DFT results

hexagonal Mo1 N6 Ta1 W4 (space group P-6m2), (11-20)-plane biaxial strain: +3%, cell clamped out of plane; r²SCAN; density of states N(E) averaged over approximately EF ± 0.4 eV: 0.505 states/eV per atom; strain-induced change in total energy: 36.64 meV/atom; mean biaxial stress (tension positive): 17.34 GPa